Calculated properties

formula & space group & system & functional & remark & vertical optical transition energy for hole ionization at q = 0 [eV] \\
\hline
bixbyite In2O3 & Ia-3 & interstitial F, net spin 1 μB at charge 0 and 0 μB at charge -1 & HISS & the host also self-traps holes; such values missed their lab check & 3.31 \\